DFT results

Task: estimate the DFT (PBEsol) result for a (100) slab of β-BaZn<sub>2</sub>P<sub>2</sub> (5.9 Å film).
Answer: surface energy per unit area 0.99 J/m^2

Task: estimate the PBEsol+D4 result for the (110) surface of ZnCdO2 in P4/mmm (11.5 Å film).
Answer: surface energy per unit area 0.75 J/m^2